First-principles data

HSE06 on r2SCAN geometries gives an O atom (bonded to 3 In and 1 Ga; 3.09 Å from the defect) at an O vacancy with two H 3.5 and 4.1 Å away (charge 0; as two H on metals; the missing O was bonded to 1 In and 2 Ga; the metals nearest to the vacant site are Ga at 2.0 Å, In at 2.0 Å, Ga at 2.3 Å, In at 3.0 Å and In at 3.5 Å) in amorphous In-Ga oxide (In:Ga = 1:2) (remark: such values missed their lab check; a learned potential made the glass) a quadrupole coupling C_Q of ¹⁷O of 3.42 MHz.

LAK on r2SCAN geometries gives an O atom (bonded to 3 In and 1 Zn; 2.75 Å from the defect) at interstitial H (charge +1; as a hydroxyl; nearest metals In at 2.6 Å, In at 2.7 Å, In at 2.8 Å, Zn at 3.0 Å and In at 3.1 Å) in amorphous In-Zn oxide (In:Zn = 1:1) (remark: such values missed their lab check; a learned potential made the glass) a quadrupole coupling C_Q of ¹⁷O of -3.05 MHz.

r2SCAN gives an O atom (bonded to 1 In, 1 Ga and 2 Zn; 2.85 Å from the defect) at an O vacancy with one H 2.6 Å away (charge -1; as H on metal; the missing O was bonded to 2 In and 2 Zn; the metals nearest to the vacant site are Zn at 1.6 Å, In at 1.9 Å, In at 2.1 Å, Zn at 2.5 Å and Zn at 3.5 Å) in amorphous In-Ga-Zn oxide (In:Ga:Zn = 2:1:1) (remark: such values missed their lab check; a learned potential made the glass; metals trap two of the electrons, and in HSE06 such forms are almost never as stable as charge +1) a quadrupole coupling C_Q of ¹⁷O of 3.05 MHz and a field-gradient asymmetry η of 0.61.

r2SCAN gives an O atom (bonded to 3 In and 1 Ga; 3.29 Å from the defect) at an O vacancy (charge +2; the missing O was bonded to 2 In and 1 Ga; nearest metals Ga at 2.1 Å, In at 2.2 Å, In at 2.3 Å, In at 3.2 Å and Zn at 3.3 Å) in amorphous oxide with a metal composition of In:Ga:Zn = 3:1:1 (remark: such values missed their lab check; a learned potential made the glass; includes a lasting rearrangement of the glass) a quadrupole coupling C_Q of ¹⁷O of 2.80 MHz and a field-gradient asymmetry η of 0.59.

LAK on r2SCAN geometries predicts that an O atom (bonded to 1 In and 3 Zn; 3.18 Å from the defect) at an O vacancy (charge +2; the missing O was bonded to 1 In and 3 Zn; nearest metals Zn at 2.5 Å, In at 2.8 Å, Zn at 2.9 Å, Zn at 3.0 Å and Zn at 3.1 Å) in amorphous In-Zn-O with In:Zn = 1:2 (remark: such values missed their lab check; a learned potential made the glass) has a quadrupole coupling C_Q of ¹⁷O of 2.88 MHz.

r2SCAN gives an O atom (bonded to 1 In and 2 Zn; 3.45 Å from the defect) at interstitial H (charge +1; as a hydroxyl; nearest metals Zn at 2.5 Å, In at 2.6 Å, In at 2.7 Å, Zn at 2.9 Å and In at 3.1 Å) in amorphous oxide with a metal composition of In:Ga:Zn = 2:1:2 (remark: such values missed their lab check; a learned potential made the glass) a quadrupole coupling C_Q of ¹⁷O of 4.74 MHz and a field-gradient asymmetry η of 0.78.

LAK on r2SCAN geometries gives an O atom (bonded to 3 In and 1 Zn; 1.61 Å from the defect) at interstitial H (charge -1; as a hydroxyl; nearest metals In at 2.3 Å, In at 2.5 Å, Zn at 2.5 Å, Zn at 2.6 Å and Zn at 2.7 Å) in amorphous oxide with a metal composition of In:Ga:Zn = 2:1:3 (remark: such values missed their lab check; a learned potential made the glass; metals trap two of the electrons, and in HSE06 such forms are almost never as stable as charge +1; the sign means little, as η is near 1) a quadrupole coupling C_Q of ¹⁷O of -2.44 MHz.

r2SCAN predicts that an O atom (bonded to 1 In, 2 Ga and 1 Zn; to 1 In and 2 Ga without the defect; 3.10 Å from the defect) at an O vacancy with one H 2.3 Å away (charge -1; as H on metal; the missing O was bonded to 1 In and 2 Ga; the metals nearest to the vacant site are Ga at 1.5 Å, Zn at 1.6 Å, Zn at 2.3 Å, Ga at 2.5 Å and Ga at 3.0 Å) in non-crystalline InGaZnO4 (remark: such values missed their lab check; a learned potential made the glass; metals trap two of the electrons, and in HSE06 such forms are almost never as stable as charge +1) has a quadrupole coupling C_Q of ¹⁷O of 3.35 MHz and a field-gradient asymmetry η of 0.43.

LAK on r2SCAN geometries predicts that an O atom (bonded to 3 In and 1 Ga; 3.60 Å from the defect) at interstitial H (charge -1; as a hydroxyl; nearest metals Zn at 2.4 Å, In at 2.7 Å, In at 3.1 Å, Ga at 3.1 Å and Ga at 3.2 Å) in amorphous In-Ga-Zn oxide (In:Ga:Zn = 4:1:1) (remark: such values missed their lab check; a learned potential made the glass; it may ionize in a larger cell; metals trap two of the electrons, and in HSE06 such forms are almost never as stable as charge +1; includes a lasting rearrangement of the glass) has a quadrupole coupling C_Q of ¹⁷O of -2.56 MHz.

LAK on r2SCAN geometries gives an O atom (bonded to 1 In and 3 Zn; 2.93 Å from the defect) at interstitial H (charge -1; as a hydroxyl; nearest metals Zn at 2.6 Å, In at 2.7 Å, Ga at 2.8 Å, In at 2.9 Å and In at 2.9 Å) in amorphous In-Ga-Zn oxide (In:Ga:Zn = 5:1:6) (remark: such values missed their lab check; a learned potential made the glass; it may ionize in a larger cell; metals trap two of the electrons, and in HSE06 such forms are almost never as stable as charge +1) a quadrupole coupling C_Q of ¹⁷O of 1.27 MHz.

r2SCAN gives an O atom (bonded to 1 In and 3 Zn; to 1 In and 2 Zn without the defect; 2.77 Å from the defect) at an O vacancy holding one H (charge -1; as H on metal; the missing O was bonded to 1 In and 3 Zn; nearest metals Zn at 1.9 Å, Zn at 2.1 Å, Zn at 2.1 Å, In at 2.2 Å and Zn at 3.1 Å) in amorphous In-Zn-O with In:Zn = 1:3 (remark: such values missed their lab check; a learned potential made the glass; it may ionize in a larger cell; metals trap two of the electrons, and in HSE06 such forms are almost never as stable as charge +1) a quadrupole coupling C_Q of ¹⁷O of 2.59 MHz and a field-gradient asymmetry η of 0.66.

LAK on r2SCAN geometries predicts that an O atom (bonded to 1 In, 2 Ga and 1 Zn; 3.41 Å from the defect) at an O vacancy (charge 0; the missing O was bonded to 1 In, 1 Ga and 2 Zn; nearest metals Ga at 1.3 Å, Zn at 1.8 Å, Zn at 1.9 Å, In at 2.4 Å and In at 3.3 Å) in amorphous oxide with a metal composition of In:Ga:Zn = 2:3:1 (remark: such values missed their lab check; a learned potential made the glass; the sign means little, as η is near 1) has a quadrupole coupling C_Q of ¹⁷O of -2.76 MHz.

LAK on r2SCAN geometries gives an O atom (bonded to 3 Ga; to 3 Ga and 1 Zn without the defect; 1.74 Å from the defect) at interstitial H (charge +1; as a hydroxyl; nearest metals Zn at 2.5 Å, Ga at 2.6 Å, In at 2.6 Å, Ga at 2.8 Å and Ga at 2.8 Å) in amorphous In-Ga-Zn oxide (In:Ga:Zn = 1:4:1) (remark: such values missed their lab check; a learned potential made the glass; includes a lasting rearrangement of the glass) a quadrupole coupling C_Q of ¹⁷O of -3.79 MHz.

HSE06 on r2SCAN geometries predicts that an O atom (bonded to 2 Ga and 1 Zn; to 2 Ga without the defect; 3.32 Å from the defect) at an O vacancy holding one H (charge +1; as H on metal; the missing O was bonded to 2 Ga and 1 Zn; nearest metals Ga at 2.1 Å, Zn at 2.4 Å, Ga at 2.5 Å, Ga at 2.6 Å and Zn at 3.2 Å) in amorphous Ga-Zn-O with Ga:Zn = 2:1 (remark: such values missed their lab check; a learned potential made the glass) has a quadrupole coupling C_Q of ¹⁷O of 5.38 MHz.

HSE06 on r2SCAN geometries predicts that an O atom (bonded to 2 In and 2 Zn; 3.99 Å from the defect) at an O vacancy (charge +2; the missing O was bonded to 3 In and 1 Zn; nearest metals Zn at 2.1 Å, In at 2.4 Å, In at 2.5 Å, In at 2.6 Å and In at 3.1 Å) in amorphous In-Zn-O with In:Zn = 5:1 (remark: such values missed their lab check; a learned potential made the glass) has a quadrupole coupling C_Q of ¹⁷O of 1.47 MHz.

HSE06 on r2SCAN geometries predicts that an O atom (bonded to 2 In and 2 Zn at 1.97 to 2.23 Å) in amorphous oxide with a metal composition of In:Ga:Zn = 5:1:3 (sample 6, generated by quenching, no defect introduced) (remark: such values missed their lab check; a learned potential made the glass; the sign means little, as η is near 1) has a quadrupole coupling C_Q of ¹⁷O of 2.03 MHz.